| compound | space group | case | method | remark | result |
|---|---|---|---|---|---|
| (Y, W) co-doped monoclinic HfO$_2$ (P21/c) with 6.25% Y and 3.12% W on the cation sites | - | zero stress, one Hf$_{29}$Y$_2$WO$_{64}$ special quasirandom structure (SQS) | HSE | not checked against measurements | mean optical dielectric constant 4.29 |
| TaN | P$\bar{6}$2m | interstitial Ir atom | r²SCAN | not checked against measurements; may not be converged with the cell's size | Ir defect formation energy (reference: elemental bulk Ir) 7.87 eV |
| AlN(0001) with 3/4 ML of F (1 ML = one per top-layer Al atom) | - | surface F atom (bonded to Al; 0.1 Å below the adsorbate-free surface's top heavy atom; one of 2 alike) beside intact adsorbed CO, areal coverage of 1.00 per square nanometer | r²SCAN+rVV10 | the slab has an unscreened polarization field; a bond of the surface opens | bond distance R(F–Al) 1.67 Å |
| the first transition state in the aqueous cleavage of the Si-N bond of Si(NH2)2(OH)-NH2 (a cluster model of silicon nitride) by F⁻ with NH4⁺ | - | 3 further explicit waters, etchant at 1 mol/L, its parts already together, associative path; at this point: Si-F forms | B3LYP-D4/C-PCM | - | internuclear distance of the scissile Si–N bond to the leaving group 1.872 Å; magnitude of the imaginary frequency ν‡ 141 cm^-1; silicon–fluorine separation along the forming bond 2.312 Å; angle between the incoming and leaving groups at the reaction center 76 ° |
| an O dangling bond (backed by two Hf) near the interface of amorphous HfO2 on monolayer MoS2 | - | 1.2 Å into the amorphous HfO2 from interface 1, total charge 0, reaction: O-H → bare O + H on a nearby anion | r²SCAN+rVV10 | one path at one site in one model; only H's modes are counted; not checked against measurements | zero-point energy of the transition state minus that of the reactant state, with hydrogen -0.115 eV; ΔE$_{ZPE}$‡ (forward, D) -0.082 eV; ΔE$_{ZPE}$,rev (H) -0.129 eV; zero-point energy correction to the reverse barrier for deuterium -0.091 eV; reaction-energy shift from zero-point motion for ¹H 0.013 eV; zero-point vibrational energy (ZPVE) correction to the energy of reaction, deuterium case 0.009 eV |
| the aqueous cleavage of the Ta-O bond of TaO(OH)2-OTaO(OH)2 (a cluster model of Ta2O5) by water | - | 1 further explicit water, in pure water, hydrolysis | PBE0-D3(BJ)/SMD//B3LYP-D4 | this method missed its lab check; rough, as its top isn't a saddle; the metal has fewer neighbors than in many solids, so may react far more easily than its film; the metal may hold too few waters; ωB97M-V's barriers on metals are below measured ones; forms with a further bridge, which can be much lower, were left out | Δ‡G at 25 °C (greatest increase from the reactants or any preceding local minimum) 46.6 kJ/mol; per-bond log10 TST rate (rate in s⁻¹) in water alone at T = 25 °C 4.6 |
| a-InGaO (In:Ga = 2:1) | - | In atom (bonded to 6 O; 3.32 Å from the defect) at an O vacancy holding one H (charge -1; as H on metal; the missing O was bonded to 2 In and 2 Ga; nearest metals In at 1.9 Å, Ga at 2.1 Å, In at 2.2 Å, Ga at 2.3 Å and Ga at 3.4 Å) | r²SCAN | not checked against measurements; a learned potential made the glass; it may ionize in a larger cell; metals trap two of the electrons, and in HSE06 such forms are almost never as stable as charge +1; includes a lasting rearrangement of the glass; without the cell's charged background, about 0.2 eV higher per unit of positive charge; with the core hole its sign may differ | initial-state In 1s core-level binding energy shift relative to the In average in the defect-free film -0.38 eV; initial-state indium 1s core-electron binding energy minus that of the same atom without the defect -0.17 eV |
| bare monoclinic ZrO2(-111) | - | intact adsorbed ZnEt2, coverage 0.75 per nm² | r²SCAN on r²SCAN+rVV10 geometries | - | ΔE$_{vac}$ relative to the adsorbate-free surface -0.21 eV |
| otherwise H-passivated (110) surface of Si | - | those unreacted Si-H bonds that were held in place (8 per cell) around the step SiH3* → SiH* + H2(g) (at two bonded surface atoms (Ge-SiH3 and Ge-H)), simulation cell of 1.3 nm² | finite-field PBEsol | not checked against measurements; the product may have lower forms; each bond is taken as a local mode | combined infrared band strength of their stretches following the step, for polarisation normal to the surface 40 km/mol |
| AlP (F-43m) with Cd on 1.56% of the Al sites (3.8×10²⁰ cm⁻³) | - | periodic array of neutral dopants, at the undoped r2SCAN lattice, no spin-orbit coupling | LAK on r²SCAN geometries | not checked against measurements; its carriers are neither clearly free nor bound | CBM energy of the doped crystal relative to the pristine CBM, after alignment at the host cores 0.026 eV; Bloch character retained by the conduction band edge 99 %; cadmium character of the conduction band edge 0.7 %; exchange splitting of the conduction band minimum (minority minus majority spin) 0.001 eV |
| TiAl | P4/mmm | decohesion between adjacent (100) planes, Strukturbericht L10, cut through an interlayer gap of 1.99 Å, both terminating planes containing Ti and Al | r²SCAN | - | dangling-bond density of the as-cut surface 49.5 per nm²; longitudinal modulus along the plane normal 189 GPa |
| zinc-blende GaAs | - | substitutional Cu on the Ga site next to substitutional Se on the As site, lowest formation energy configuration for each q | r²SCAN | - | relaxation volume of the defect with charge 0 -3.4 Å³; minimum dE_f/dε over defect orientations for biaxial tensile strain in the (001) plane, charge state 0 -14 meV/%; max. slope of formation energy vs. (001) biaxial tensile strain across orientational variants of the defect, charge 0 33 meV/%; minimum ∂E$_{form}$/∂ε over orientations, uniaxial tension along [110] with lateral relaxation, charge state 0 -18 meV/%; maximum ∂E$_{form}$/∂ε over orientations, uniaxial tension along [110] with lateral relaxation, charge state 0 36 meV/% |